First-principles data

Q: What does r²SCAN give for Mg1 Nb2 Ru3 (P4/mmm, no. 123)?
A: The surface energy of the lowest termination of the easiest face is 0.80 J/m² and the work function of the lowest termination of the easiest face is 2.81 eV.

Task: estimate the r²SCAN+rVV10 result for a neutral Hf-site vacancy (V$_\text{Hf}$) in Cu2 Hf1 Se3 (C2/m, no. 12) (under hafnium-rich conditions).
Answer: formation energy 5.53 eV

Q: What does r²SCAN+rVV10 give for the (0 1 1) facet of Hg1 Na2 Si1 Te4 (C2, no. 5) (remark: perhaps lowered by a distortion)?
A: The surface energy is 0.37 J/m2.

Q: What does r²SCAN+rVV10 give for bixbyite In2O3 (Ia-3)?
A: The density is 7.10 g/cm³, the energy above competing phases is -530 meV/atom and the cohesive energy is 4.68 eV/atom.
Measurements on it find a density of 7.179 g/cm³ (D5_3) and a cohesive energy of 4.49 eV per atom.

Q: What does r²SCAN+U give for the (0 1 0) facet of Fe1 Mo1 O7 V1 (P$\bar{1}$, no. 2)?
A: The adsorption energy of H2O on a metal or metalloid ion is -0.70 eV, the adsorption energy of CO on a metal or metalloid ion is -0.30 eV and the adsorption energy of CO on a metal or metalloid ion less that of H2O is 0.41 eV.

Task: estimate the the study of doping limits (r²SCAN, against HSE06's band edges) result for Ba2 N3 Ta1 (C2/c, no. 15).
Answer: n-type doping limit below the conduction-band bottom -0.39 eV

Q: What does GGA-PBEsol give for Hf1 N6 Zr4 (C2/m, no. 12)?
A: The volume is 12.5 Å³/atom.

Task: estimate the r²SCAN+rVV10 result for Nd6Ge3S14 (P3) (remark: 4f moments left out).
Answer: magnetic moment 0.00 μB/atom

Q: What does r²SCAN+rVV10 give for the (1 1 0) facet of P4 Se4 (P2$_{1}$/c, no. 14)?
A: The surface energy is 0.19 J/m2.

Q: What does r²SCAN+D4 give for P1 Se2 Zr2 (P6$_{3}$mc, no. 186)?
A: The formation energy is -1.56 eV/atom.

Task: estimate the r²SCAN result for Hf3 Sb1 (I$\bar{4}$, no. 82) (face: (1 1 0)).
Answer: surface energy of the lowest termination of (110) 1.22 J/m²

Task: estimate the HSE result for Cu4 In1 O32 W8 Y3 (C2, no. 5) (non-spin-polarized).
Answer: density 7.38 g/cm³

Task: estimate the GGA-PBEsol result for YSiO (P4/nmm).
Answer: volume 17.5 Å³/atom

Q: What does r²SCANh give for In1 O16 Ti7 (Immm, no. 71)?
A: The magnetic moment is 0.04 μB/atom.

Task: estimate the r²SCAN result for the (1 1 1) facet of Al2 Co1 Fe1 (P4/mmm, no. 123).
Answer: adsorption energy of F by r2SCAN -1.095 eV

Q: What does r²SCAN+U+rVV10 give for NaNiIO6 (P312)?
A: The density is 4.73 g/cm³ and the energy above competing phases is 22 meV/atom.